How well do first-principles methods describe SiP2O7 (Pa-3)?

Highest zone-center phonon (calculated without LO-TO splitting). Measurements give 1234 cm⁻¹ (cubic, polycrystal, Ag mode, Raman spectroscopy). Calculations give 1368 cm⁻¹ with r2SCAN+D4, 1332 cm⁻¹ with revTPSS, 1327 cm⁻¹ with GGA-PBEsol, 1362 cm⁻¹ with r²SCAN, 1331 cm⁻¹ with AM05, 1354 cm⁻¹ with MS2, 1381 cm⁻¹ with r2SCANh, 1305 cm⁻¹ with GGA-PBE, 1378 cm⁻¹ with HSE, 1378 cm⁻¹ with PBE0, 1288 cm⁻¹ with BLYP, 1362 cm⁻¹ with r2SCAN, harmonic, 1313 cm⁻¹ with rev-vdW-DF2 and 1355 cm⁻¹ with LDA.

Density. Measurements give 3.232 g/cm³ (cubic high-temperature form, X-ray density, X-ray powder diffraction). Calculations give 2.99 g/cm³ with r²SCAN.

Lattice constant a. Measurements give 7.46 Å (cubic high-temperature form, X-ray powder diffraction), 7.475 Å (cubic) and 7.48 Å (K6_1 type). Calculations give 7.681 Å with optB86b-vdW, 7.719 Å with BEEF-vdW, 7.624 Å with LDA, 7.66 Å with r²SCAN, 7.705 Å with B3LYP, 7.639 Å with r2SCAN+D3, 7.761 Å with vdW-DF2, 7.741 Å with GGA-PBE, 7.776 Å with BLYP, 7.644 Å with LAK, 7.671 Å with HSE, 7.67 Å with PBE0, 7.69 Å with GGA-PBEsol and 7.677 Å with vdW-DF3-opt2.